Computed values

According to r²SCAN+rVV10, one Y atom on defect-free freestanding single-layer InSe (where it lands) (remark: this method missed its lab check) has a vertical distance from the sheet midplane of 3.89 Å.
According to r2SCAN, an In atom (bonded to 6 O; 2.99 Å from the defect) at interstitial H (charge -1; as a hydroxyl; nearest metals Zn at 2.4 Å, In at 2.6 Å, In at 3.0 Å, Ga at 3.2 Å and Ga at 3.2 Å) in low-density amorphous InGaZnO₄ (5.24 g/cm³) (remark: not checked against measurements; a learned potential made the glass; metals trap two of the electrons, and in HSE06 such forms are almost never as stable as charge +1; includes a lasting rearrangement of the glass; without the cell's charged background, about 0.2 eV higher per unit of positive charge; with the core hole its sign may differ) has an initial-state In 1s core-level binding energy shift relative to the In average in the defect-free film of 0.23 eV and an initial-state In 1s core-level shift (CLS) from the same atom's binding energy in the pristine structure of 0.27 eV.
According to r²SCAN-D4//ωB97X-D3(BJ), gaseous TaF5(py) (name: pentafluoro(pyridine)tantalum) (remark: not checked against measurements) has a first vertical ionization energy of 10.61 eV, an IE_ad of 10.20 eV, a vertical electron affinity (VEA) of 0.95 eV, an adiabatic electron affinity (EA_a) of 1.48 eV and a vertical photodetachment energy of the anion of 1.97 eV.
According to r²SCAN+rVV10, one Mn atom on free-standing monolayer h-BN with a single B vacancy whose 3 rim atoms are replaced by O (at the transition state for passing through) has a deformation energy of the sheet of 7.85 eV.
At the RPBE//rev-vdW-DF2 level, CH₃CH(CH₃)OH adsorbed on TiN(100) exposing both N and Ti atoms (remark: the same calculation in rev-vdW-DF2 missed its lab check) shows an adsorption energy E_ads (negative = bound) of -0.09 eV and a ΔE_form with CH₄, H₂O and H₂ gases as the energy reference of 2.50 eV.
At the optB88-vdW//rev-vdW-DF2 level, (CH₃)₃CNH₂ adsorbed on the Mo(321) surface (remark: the same calculation in rev-vdW-DF2 missed its lab check) shows an adsorption energy E_ads (negative = bound) of -1.59 eV and a ΔE_form with CH₄, NH₃ and H₂ gases as the energy reference of 1.01 eV.
At the rev-vdW-DF2 level, RuO(cymene) adsorbed on Ru(10-15) (cymene: p-cymene) (remark: a bond is so stretched that an adsorbate may be little more than its pieces) shows a minimum Ru-Ru bond length between adsorbate and surface of 2.50 Å, a closest C(ads)–Ru(surf) contact of 2.15 Å, a closest O(ads)–Ru(surf) contact of 2.07 Å, a longest carbon-carbon bond length in the adsorbate of 1.54 Å and a Ru-O bond length of the adsorbed species of 2.01 Å.
According to r²SCAN molecular dynamics, the recoil ejection of GeCl from the surface of chlorine-terminated germanium (100) in the 2×1 reconstruction (one Cl at each end of every dimer) (kick along the outward normal to the group GeCl as a whole, which has 3 Ge-Ge bonds to the surface and whose Ge lies 2.03 Å below the highest atom, 1.28 nm² cell at 0 K) (remark: not checked against measurements) has an estimated outward kinetic energy of the ejected GeCl after a recoil of 6.496 eV of 0.25 eV and an estimated outward kinetic energy of the ejected GeCl after a recoil of 7.052 eV of 0.96 eV.
At the HISS level, fluorine substituting for oxygen in amorphous indium gallium zinc oxide (In:Ga:Zn = 4:1:1) (at an O site originally bonded to Ga at 1.82 Å, In at 2.11 Å, In at 2.17 Å) (remark: a learned potential made the glass; not checked against measurements; one site in one model) shows a (+/-) charge transition level below the CBM of -1.32 eV.
According to r²SCAN+rVV10, an adatom of Se on the S face on free-standing monolayer WSSe (Janus 2H) (remark: not checked against measurements) has an energy of formation when neutral, from solid selenium of 1.33 eV.
At the ωB97M-V//ωB97X-D3(BJ) level, gaseous YHEt2 (name: diethylhydridoyttrium) (remark: not checked against measurements) shows a first vertical ionization energy of 8.19 eV, an adiabatic ionization potential with rearrangement of the cation of 7.32 eV, an AEA with rearrangement upon electron attachment of 0.40 eV and a vertical electron detachment energy of the rearranged anion of 0.75 eV.
At the r²SCAN+rVV10 level, the reaction O-H* + O-Mg(C5H5)* → (O)2Mg* + CpH (later ligand exchange; following O-H* + MgCp2 → O-Mg(C5H5)* + CpH; the grafted Mg is bonded to one O and two OH of the surface) on hydroxyl-terminated α-Al₂O₃(0001), 15.3 bridging OH per nm² (1.37 nm² cell) (remark: not checked against measurements) shows an overall reaction energy, products separated of 1.69 eV, a pre-desorption reaction energy (to adsorbed products) of 0.79 eV and a desorption energy of the gas-phase product of 0.90 eV.
At the rev-vdW-DF2//r²SCAN+rVV10 level, the reaction Ga(acac)2* + F* + Hacac(g) → Ga(acac)3* + HF(g) at the added Ga atom (originally bonded to 6 F) on GaF₃(011̄2) with one added GaF₃ unit (2.01 nm² cell) (remark: not checked against measurements; a state may be metastable; crowded by its periodic images) shows a reaction energy ΔE for taking up the ligand of 0.65 eV.
According to TASK, interstitial H near the interface of amorphous HfO2 on amorphous SiO2 (5.5 Å into the amorphous HfO2 from interface 2, bonded to 1 O at charge +2, bonded to 3 Hf at charge -1) (remark: one site in one model; the H stays a proton, with its electrons on the stack's own atoms; the same calculation in HSE06 missed its lab check) has an effective U for charge state 0 of -3.11 eV.
According to PBEsol ΔSCF on r²SCAN+rVV10 geometries, an O atom (in a molecule with no bond to the surface; bonded to C and Si; one of 4 alike) of intact adsorbed Si(OEt)4 on amorphous SiO₂ surface with Si-CH₃ species at an areal density of 4.1 nm⁻² (coverage 0.69 per nm²) (remark: not checked against measurements; one small patch, and a learned potential made the glass) has an O 1s core-level shift relative to O bonded to C and Si in gas-phase TEOS of -0.85 eV.
According to RPBE ΔSCF on r²SCAN+rVV10 geometries, a surface Co atom (bonded to 7 Si, and to S of the adsorbate; 0.3 Å below the adsorbate-free surface's top heavy atom) beside intact adsorbed BuSH on bare CoSi2(111), ending in a Si-Co-Si trilayer (coverage 0.91 per nm²) (remark: its lab check passed, but had no case like this) has a Co 2p3/2 relative binding energy (substrate line set to zero) of -0.17 eV.
At the r2SCAN level, magnesium substituting for zinc together with added hydrogen near the amorphous HfO₂/amorphous InGaZn₄O₇ interface (2.3 Å into the amorphous InGaZn4O7 from interface 1) (remark: one site in one model; not checked against measurements) shows a hydrogen binding energy (positive when bound, relative to the free atom) for E_F at the top of the valence band of amorphous InGaZn₄O₇ of 4.60 eV, an energy released on binding a free H atom, with the Fermi level at mid-gap of amorphous InGaZn₄O₇ of 3.94 eV and a dissociation energy for release of a free H atom, E_F = E_CBM of a-InGaZn₄O₇ of 3.28 eV.
At the r²SCAN+rVV10 level, the reaction N-SiH2(NEt2)* + NH2 → N-SiH(NEt2)* + NH3 (hydrogen abstraction by a radical; following N-H* + SiH2(NEt2)2 → N-SiH2(NEt2)* + HNEt2; the grafted Si is bonded to one NH of the surface) on β-Si₃N₄(0001) (NH₂: 6.0/nm², NH: 6.0/nm²) (1.50 nm² cell) (remark: not checked against measurements) shows a reaction energy after byproduct desorption, relative to the separated reactants of -0.83 eV, an energy change on going from infinitely separated reactants to surface-bound products, before any desorb of -1.17 eV and an E_des of the gas-phase product of 0.33 eV.
At the LAK on r²SCAN geometries level, a Zn atom (bonded to 4 O at 1.90 to 2.08 Å) in a-InGaZnO (In:Ga:Zn = 1:3:6) (defect-free, quenched sample 2) (remark: such values missed their lab check; a learned potential made the glass) shows a ⁶⁷Zn NMR quadrupolar coupling parameter C_Q of 20.8 MHz.
At the PBEsol level, perovskite-structured SrTiO₃ ((001) film clamped to the lattice of SrIrO3, space group Ima2, pseudocubic axes a ≤ b) (remark: not checked against measurements; omits the quantum motion that keeps real SrTiO3 non-polar) shows an average polar shift of Ti in the a direction of 0.086 Å, a b component of the average Ti polar displacement of 0.086 Å and a mean Ti polar displacement ⟨u_c⟩ of 0.000 Å.
At the r²SCAN+rVV10 level, a surface Ga atom (bonded to F and 3 N; 1.7 Å below the surface's top heavy atom; one of 3 alike) of GaN(0001), with three F for every four top Ga atoms (remark: the slab has an unscreened polarization field) shows a length of the Ga–F bond of 1.77 Å, a shortest Ga–N bond of 1.95 Å and a longest Ga–N bond length of 1.97 Å.
At the harmonic transition-state theory on RPBE//rev-vdW-DF2 level, the reaction Ta(N(CH3)2)(NH)* → Ta(N(CH3)2)N* + H* on N-terminated ε-TaN(10-11) shows a log10 of the rate constant of the forward reaction in s⁻¹ at 200 °C of 10.7, a log10 of the rate constant of the forward reaction in s⁻¹ at 300 °C of 11.3, a log10 of the rate constant of the forward reaction in s⁻¹ at 400 °C of 11.7 and a log10 of the site-normalized backward rate constant in s⁻¹ at unit coverages, 300 °C of 0.7.
At the r²SCAN with HSE06 band edges + a hydrogenic model with r²SCAN's band mass level, Al at an interstitial site (Alᵢ) in wurtzite indium(III) nitride (with chemical potentials relative to the elements of -3.06 eV for Al) (remark: an unsure finite-size correction; a lower state may be missing; not checked against measurements) shows a formation energy at the VBM for charge state +2 of 1.26 eV, a formation energy at the VBM for charge state +1 of 1.92 eV and a formation energy at the VBM for charge state 0 of 2.59 eV.
According to PBEsol (partly with r²SCAN force constants) + T-matrix and Boltzmann transport, Mg incorporated on the Ga sublattice (Mg_Ga) in ZB gallium(III) arsenide (charge -1, no free-carrier scattering, 1e20 defects/cm³) (remark: the same calculation in r2SCAN missed its lab check on dopants that give free carriers; the defect's scattering is probably a little low) has a ⟨τ_ph-def⁻¹⟩ at 0.5 THz (IFC perturbation only) of 0.031 ns⁻¹, a ⟨τ_ph-def⁻¹⟩ at 1 THz (IFC perturbation only) of 0.74 ns⁻¹, a ⟨τ_ph-def⁻¹⟩ at 1.5 THz (IFC perturbation only) of 19 ns⁻¹, a ⟨τ_ph-def⁻¹⟩ at 2 THz (IFC perturbation only) of 58 ns⁻¹, a ⟨τ_ph-def⁻¹⟩ at 3 THz (IFC perturbation only) of 34 ns⁻¹ and a ⟨τ_ph-def⁻¹⟩ at 4 THz (IFC perturbation only) of 2.5 ns⁻¹.